Formula; Symmetry; Case; Theory; Mean distance to the nearest neighbour [Å]; Distance between the film's outermost nuclei [Å]; Shortest distance between two atoms [Å]
orthorhombic TiIrO4; Cmmm, #65; (100)-oriented surface, t_film = 9.6 Å; PBEsol; 1.926; 8.800; 1.847
chalcopyrite AgGaS2; I-42d, #122; (110)-oriented surface, t_film = 4.1 Å; PBE; 2.302; 3.144; 2.248